Computed values

[rev-vdW-DF2//r2SCAN+rVV10] Br-substituted m-HfO₂(1̄11), initially bare, with 0.8 O per nm² removed and 2 Br added for each, 1.31 nm² supercell: shift of the vacuum level from the unmodified surface (against the potential deep in the slab) = 0.37 eV